{"compound": "monoclinic zirconia", "system": "F_O–Nb_Zr complex, defect charge 0, spin quantum number 1, O lattice site coordinated to 3 Zr, ⟨d⟩ = 2.09 Å, point symmetry approx. C1", "method": "PBEsol on HSE06 geometries", "total fluorine spin population [electrons]": 0.06, "total niobium spin population [electrons]": 1.31, "total oxygen spin population [electrons]": 0.41, "total zirconium spin population [electrons]": 0.22}
{"compound": "gaseous ReO2Cl", "system": "name: chlorodioxorhenium", "method": "G0W0@ωB97X-D3(BJ)//ωB97X-D3(BJ)", "remark": "not checked against measurements", "ionisation energy of occupied level 1, counted from the highest, degenerate levels grouped [eV]": 9.7, "ionisation energy of occupied level 2, counted from the highest, degenerate levels grouped [eV]": 12.6, "ionisation energy of occupied level 3, counted from the highest, degenerate levels grouped [eV]": 13.2, "ionisation energy of occupied level 4, counted from the highest, degenerate levels grouped [eV]": 13.3, "ionisation energy of occupied level 5, counted from the highest, degenerate levels grouped [eV]": 14.3, "ionisation energy of occupied level 6, counted from the highest, degenerate levels grouped [eV]": 14.7}
{"compound": "H₂O adsorbed on the AlCl-precovered (6.6 nm⁻²), Al/Co-terminated CoAl(110) surface", "system": "surface cell area 0.91 nm²", "method": "RPBE//rev-vdW-DF2", "remark": "the same calculation in rev-vdW-DF2 missed its lab check on clean surfaces; an adsorbed state may be short-lived", "E_ads (negative if bound) [eV]": 0.13, "change in adsorption energy relative to the clean surface (positive = weaker binding) [eV]": 0.25}
{"compound": "reactant complex of the gas-phase abstraction Rh(MeCp)(chd) + F → Rh(cyclo[C(CH2)CHCHCHCH])(chd) + HF", "system": "doublet; chd: 1,3-cyclohexadiene", "method": "PBE0-D3(BJ)//ωB97X-D3(BJ)", "remark": "not checked against measurements", "enthalpy minus the summed enthalpies of the isolated reactants, all at 298 K [kJ/mol]": -194.8}
{"compound": "amorphous In-Ga-Zn oxide (In:Ga:Zn = 5:1:3)", "system": "O atom (bonded to 4 In; 3.99 Å from the defect) at interstitial H (charge -1; as a hydroxyl; nearest metals Zn at 2.6 Å, Zn at 2.6 Å, In at 2.6 Å, In at 2.6 Å and Ga at 2.7 Å)", "method": "r2SCAN meta-GGA", "remark": "not checked against measurements; a learned potential made the glass; metals trap two of the electrons, and in HSE06 such forms are almost never as stable as charge +1; includes a lasting rearrangement of the glass; without the cell's charged background, about 0.2 eV higher per unit of positive charge; with the core hole its sign may differ", "O 1s BE shift (initial state only) vs. mean O BE of the defect-free film [eV]": 0.25, "O 1s binding energy shift in the initial-state approximation, relative to the same atom without the defect [eV]": -0.01}
{"compound": "a free-standing (101) film of 6 cation layers cut from tetragonal (P42/nmc) Hf0.5Zr0.5O2", "system": "indexed on a 3.6 × 3.6 × 5.2 Å cell, Hf and Zr in alternate planes, bare, doped with 2 Lu for Hf and 1 O vacancy per 45 Å² cell, dopants in the middle layers", "method": "LDA on r2SCAN+rVV10 geometries", "remark": "not checked against measurements; the doped film is only metastable; includes a rearrangement of a face", "lutetium dissolution energy (bixbyite Lu₂O₃ in, monoclinic HfO₂ out) [eV per Lu]": -0.083, "magnitude of the doping-induced change in the vacuum-level step [eV]": 0.38}
{"compound": "amorphous In-Ga-O with In:Ga = 1:2", "system": "O atom (bonded to 2 In and 1 Ga; 3.46 Å from the defect) at interstitial H (charge +1; as a hydroxyl; nearest metals Ga at 2.3 Å, Ga at 2.7 Å, In at 2.7 Å, Ga at 2.8 Å and Ga at 2.9 Å)", "method": "r2SCAN meta-GGA", "remark": "such values missed their lab check; a learned potential made the glass; includes a lasting rearrangement of the glass", "C_Q(¹⁷O) [MHz]": 6.33, "asymmetry ηQ of the quadrupole coupling tensor": 0.13}
{"compound": "amorphous In-Ga-Zn-O (In:Ga:Zn = 1:4:1)", "system": "Ga atom (bonded to 4 O at 1.83 to 1.95 Å) (the 3rd highest in coupling of 3 such), defect-free, melt-quenched sample 7", "method": "r2SCAN meta-GGA", "remark": "such values missed their lab check; a learned potential made the glass; the sign means little, as η is near 1", "quadrupole interaction constant C_Q of the ⁷¹Ga nucleus [MHz]": 16.2, "asymmetry ηQ of the quadrupole coupling tensor": 0.91}
{"compound": "Si–N bond cleavage in the silicon nitride cluster model Si(NH₂)(OH)₂-NH₂ by HF with H₃PO₄ in aqueous solution", "system": "associative route in 1 M pre-associated etchant with 3 extra explicit solvent waters", "method": "LC-ωPBE-D3(BJ)/SMD//B3LYP-D4", "remark": "this method missed its lab check", "G(INT3, adduct) − G(separated reactants) at 25 °C [kJ/mol]": -85.1, "ΔG(TS4) vs. separated reactants (Si–N cleavage, 25 °C) [kJ/mol]": -33.0, "ΔGPC relative to isolated reactants (T = 25 °C) [kJ/mol]": -115.6}
{"compound": "amorphous In-Zn-O with In:Zn = 1:2", "system": "In atom (bonded to 4 O; 3.87 Å from the defect) at an O vacancy with one H 2.4 Å away (charge -1; as H on metal; the missing O was bonded to 2 In and 2 Zn; the metals nearest to the vacant site are In at 1.8 Å, Zn at 2.2 Å, In at 2.4 Å, Zn at 2.4 Å and Zn at 3.5 Å)", "method": "LAK on r2SCAN geometries", "remark": "such values missed their lab check, which had only other elements; a learned potential made the glass; it may ionize in a larger cell; metals trap two of the electrons, and in HSE06 such forms are almost never as stable as charge +1", "¹¹⁵In nuclear quadrupole coupling constant (C_Q) [MHz]": 235}
{"compound": "half-monolayer O on Mo(110), (2×1) structure with O in threefold-coordinated hollow sites", "system": "one impact of a neutral 25 eV Xe atom, perpendicular incidence, target point 0.1 Å from the highest Mo, line 1.77 Å from O lying 1.1 Å above the top and 1.78 Å from O lying 1.1 Å above the top, substrate at 0 K", "method": "r2SCAN molecular dynamics", "remark": "one trajectory, not a mean", "kinetic energy of the retained atoms at the end of the 678 fs run [eV]": 5.04, "potential energy change at the end of the simulation (678 fs) [eV]": 5.87, "accumulated damping loss E_damp to the surrounding solid at the last time step (t = 678 fs) [eV]": 12.61}
{"compound": "gaseous HfI2", "system": "name: hafnium diiodide", "method": "binary-encounter-Bethe (BEB) theory on G0W0 levels//ωB97X-D3(BJ)", "remark": "not checked against measurements; spin-contaminated", "total electron impact ionisation cross-section at 50 eV [Å²]": 16.8, "total electron impact ionisation cross-section at 70 eV [Å²]": 16.3, "total electron impact ionisation cross-section at 100 eV [Å²]": 14.8, "total electron impact ionisation cross-section at 200 eV [Å²]": 10.7, "total electron impact ionisation cross-section at 500 eV [Å²]": 5.85, "total electron impact ionisation cross-section at 1000 eV [Å²]": 3.45}
{"compound": "tetragonal perovskite barium titanate", "system": "point defect Ag_Ti", "method": "r2SCAN with HSE06 band edges", "remark": "the perfect host is probably unstable at 0 K; less sure for a partly filled d or f shell; a charge may not be stable; the host's gap is unsure", "(+/0) thermodynamic transition level above the valence band edge [eV]": 0.67, "(+/0) thermodynamic transition level below the conduction band edge [eV]": 2.64, "(0/-) thermodynamic transition level above the valence band edge [eV]": 0.86, "(0/-) thermodynamic transition level below the conduction band edge [eV]": 2.45}
{"compound": "gas-phase dissociative electron attachment e⁻ + Pt(MeCp)HMe2 → Pt(MeCp)Me2⁻ + H", "method": "ωB97M-V//ωB97X-D3(BJ)", "remark": "not checked against measurements", "thermochemical threshold at 0 K [eV]": 1.27}
{"compound": "decomposition of adsorbed Si₂H₆ to adsorbed SiH₃SiH₂ and adsorbed H on silicon-terminated tetragonal WSi₂(112) with 9.6 extra silicon atoms preadsorbed per square nanometer", "system": "surface cell area 1.24 nm²", "method": "harmonic transition-state theory on RPBE//rev-vdW-DF2", "remark": "the surface itself rearranges", "lg(k_rev/s⁻¹) at 300 °C, site-normalised, unit coverages": 3.3, "log10 γ at 300 °C, γ = reaction probability per gas-surface collision": -8.1}
{"compound": "otherwise clean (110)-oriented AlAs surface", "system": "reaction PHC(CH3)3* → PH* + H* + CH2C(CH3)2(g) (β-hydride elimination; the group's β H atom goes to a surface As atom that is bonded to its site) at two bonded surface atoms (Al-PHC(CH3)3 and As-H), 1.36 nm² surface cell", "method": "transition-state theory on RPBE//r2SCAN+rVV10", "remark": "not checked against measurements; a lower path may exist", "log10 of the rate constant in s⁻¹ at 400 °C": -7.4, "log10 of the rate constant in s⁻¹ at 550 °C": -3.5, "log10 of the rate constant in s⁻¹ at 700 °C": -0.7}